Simulation summary

Crystal  Space group  System  Theory  Electronic density of states near the Fermi level (within about 0.4 eV) [states/eV per atom]  Spin polarization ratio near the Fermi energy [%]  net spin magnetic moment per cell [μ_B]  Maximum site-projected spin moment [μ_B]
hexagonal intermetallic CrRhNi₆  P6̄m2, no. 187  gold incorporated on the nickel sublattice (AuNi) (site 1 of 2), 1 of 18 replaced  GGA-PBEsol  1.682  15.80  8.79  2.012